Calculated properties

Compound & Space group & Functional & Result \\
\hline
KLi4Pd3F12 & No. 204 & r²SCAN & EFG tensor eigenvalue Vzz for K 0.00 ×10²¹ V/m²; EFG tensor eigenvalue Vzz for Li 0.03 ×10²¹ V/m²; EFG tensor eigenvalue Vzz for F 13.9 ×10²¹ V/m²; asymmetry parameter η of the F EFG tensor 0.14 \\
InGaSn & No. 107 & r²SCAN & EFG tensor eigenvalue Vzz for In -0.62 ×10²¹ V/m²; asymmetry parameter η of the In EFG tensor 0.00; In quadrupolar coupling constant CQ (absolute value) 11.5 MHz; highest NQR transition frequency for In 1.92 MHz; EFG tensor eigenvalue Vzz for Ga -1.97 ×10²¹ V/m²; asymmetry parameter η of the Ga EFG tensor 0.00 \\
NaMnUSe4 & Imma & r2SCAN+rVV10 & EFG tensor eigenvalue Vzz for Na -1.04 ×10²¹ V/m²; asymmetry parameter η of the Na EFG tensor 0.04; Na quadrupolar coupling constant CQ (absolute value) 2.62 MHz; highest NQR transition frequency for Na 1.31 MHz; EFG tensor eigenvalue Vzz for Mn 2.23 ×10²¹ V/m²; asymmetry parameter η of the Mn EFG tensor 0.89 \\
Cs2RbNpCl6 & P21/c & r2SCAN+U & EFG tensor eigenvalue Vzz for Cs -2.95 ×10²¹ V/m²; asymmetry parameter η of the Cs EFG tensor 0.26; Cs quadrupolar coupling constant CQ (absolute value) 0.245 MHz; highest NQR transition frequency for Cs 0.052 MHz; EFG tensor eigenvalue Vzz for Rb 0.75 ×10²¹ V/m²; asymmetry parameter η of the Rb EFG tensor 0.72 \\
CuMg30MnO32 & No. 123 & r2SCAN+U & EFG tensor eigenvalue Vzz for Cu 21.2 ×10²¹ V/m²; asymmetry parameter η of the Cu EFG tensor 0.00; Cu quadrupolar coupling constant CQ (absolute value) 113 MHz; highest NQR transition frequency for Cu 56.3 MHz; EFG tensor eigenvalue Vzz for Mn 3.81 ×10²¹ V/m²; asymmetry parameter η of the Mn EFG tensor 0.00 \\
NaGdFeH6 & No. 216 & r²SCAN & EFG tensor eigenvalue Vzz for Na 0.00 ×10²¹ V/m²; EFG tensor eigenvalue Vzz for Gd 0.00 ×10²¹ V/m²; EFG tensor eigenvalue Vzz for Fe 0.00 ×10²¹ V/m²; EFG tensor eigenvalue Vzz for H 0.82 ×10²¹ V/m²; asymmetry parameter η of the H EFG tensor 0.39; H quadrupolar coupling constant CQ (absolute value) 0.057 MHz \\
PuTiF7 & No. 4 & r2SCAN+U & EFG tensor eigenvalue Vzz for Ti 0.67 ×10²¹ V/m²; asymmetry parameter η of the Ti EFG tensor 0.17; Ti quadrupolar coupling constant CQ (absolute value) 4.01 MHz; highest NQR transition frequency for Ti 0.856 MHz \\
MgFeAs & No. 129 & r²SCAN & EFG tensor eigenvalue Vzz for As 1.67 ×10²¹ V/m²; asymmetry parameter η of the As EFG tensor 0.00; As quadrupolar coupling constant CQ (absolute value) 12.6 MHz; highest NQR transition frequency for As 6.29 MHz \\
ScRh2Zn & No. 123 & r²SCAN & EFG tensor eigenvalue Vzz for Zn 0.65 ×10²¹ V/m²; asymmetry parameter η of the Zn EFG tensor 0.00; Zn quadrupolar coupling constant CQ (absolute value) 1.91 MHz; highest NQR transition frequency for Zn 0.573 MHz \\
Ti2VCuN & No. 123 & r²SCAN & EFG tensor eigenvalue Vzz for N -0.50 ×10²¹ V/m²; asymmetry parameter η of the N EFG tensor 0.00; N quadrupolar coupling constant CQ (absolute value) 0.248 MHz; highest NQR transition frequency for N 0.186 MHz \\
Sr2Rh2Al & No. 71 & r²SCAN & EFG tensor eigenvalue Vzz for Al 4.38 ×10²¹ V/m²; asymmetry parameter η of the Al EFG tensor 0.44; Al quadrupolar coupling constant CQ (absolute value) 15.5 MHz; highest NQR transition frequency for Al 4.50 MHz \\
PaTcPO & No. 129 & r²SCAN & EFG tensor eigenvalue Vzz for Tc 8.24 ×10²¹ V/m²; asymmetry parameter η of the Tc EFG tensor 0.00; Tc quadrupolar coupling constant CQ (absolute value) 25.7 MHz; highest NQR transition frequency for Tc 4.28 MHz; EFG tensor eigenvalue Vzz for P -1.37 ×10²¹ V/m²; asymmetry parameter η of the P EFG tensor 0.00 \\
Rb3LaSm2S6 & No. 12 & r2SCAN+rVV10 & EFG tensor eigenvalue Vzz for La 6.42 ×10²¹ V/m²; asymmetry parameter η of the La EFG tensor 0.00; La quadrupolar coupling constant CQ (absolute value) 32.0 MHz; highest NQR transition frequency for La 6.85 MHz \\
Ba4PtO & No. 63 & r²SCAN & EFG tensor eigenvalue Vzz for O 0.81 ×10²¹ V/m²; asymmetry parameter η of the O EFG tensor 0.00; O quadrupolar coupling constant CQ (absolute value) 0.503 MHz; highest NQR transition frequency for O 0.151 MHz \\
RbSnPO4 & P21/m & r²SCAN & EFG tensor eigenvalue Vzz for Rb -3.14 ×10²¹ V/m²; asymmetry parameter η of the Rb EFG tensor 0.83; Rb quadrupolar coupling constant CQ (absolute value) 10.1 MHz; highest NQR transition frequency for Rb 5.63 MHz; EFG tensor eigenvalue Vzz for Sn -26.6 ×10²¹ V/m²; asymmetry parameter η of the Sn EFG tensor 0.03 \\
Sc6RhAl2 & No. 189 & r²SCAN & EFG tensor eigenvalue Vzz for Rh 13.9 ×10²¹ V/m²; asymmetry parameter η of the Rh EFG tensor 0.00; EFG tensor eigenvalue Vzz for Al 3.37 ×10²¹ V/m²; asymmetry parameter η of the Al EFG tensor 0.00; Al quadrupolar coupling constant CQ (absolute value) 11.9 MHz; highest NQR transition frequency for Al 3.58 MHz \\